Simulation summary

gas-phase oxygen transfer Ir(Me-amd)(CO)2 + N2O → IrO(Me-amd)(CO)2 + N2, Me-amd: N,N'-dimethylacetamidinate
functional: ωB97X-D3(BJ)
atomic charge of Ir in the first reactant from Hirshfeld population analysis: 0.06 e
length of the nitrogen–oxygen bond that reacts in the second reactant: 1.18 Å
Mayer bond order (MBO) of the reactive N–O bond in the second reactant: 1.74
Hirshfeld charge of the reacting N atom in the second reactant: 0.22 e

gas-phase reaction Ir(hfac)(CO)2 + CH3CH2I → Ir(C2H5)(hfac)I(CO)2, hfac: hexafluoroacetylacetonate
functional: ωB97X-D3(BJ)
atomic charge of Ir in the first reactant from Hirshfeld population analysis: 0.10 e
length of the carbon–iodine bond that reacts in the second reactant: 2.13 Å
Mayer bond order (MBO) of the reactive C–I bond in the second reactant: 1.03
Hirshfeld charge of the reacting C atom in the second reactant: -0.08 e

gas-phase reaction Ir(hfac)(CO) + CH3CH2I → Ir(C2H5)(hfac)I(CO), hfac: hexafluoroacetylacetonate
functional: ωB97X-D3(BJ)
atomic charge of Ir in the first reactant from Hirshfeld population analysis: 0.16 e
length of the carbon–iodine bond that reacts in the second reactant: 2.13 Å
Mayer bond order (MBO) of the reactive C–I bond in the second reactant: 1.03
Hirshfeld charge of the reacting C atom in the second reactant: -0.08 e

the gas-phase oxidative addition Ir(acac)(CO) + H2S → IrH(acac)(SH)(CO), acac: acetylacetonate
functional: ωB97X-D3(BJ)
atomic charge of Ir in the first reactant from Hirshfeld population analysis: 0.11 e
length of the sulfur–hydrogen bond that reacts in the second reactant: 1.34 Å
Mayer bond order (MBO) of the reactive S–H bond in the second reactant: 0.99
net atomic charge of S in the second reactant from Hirshfeld analysis: -0.13 e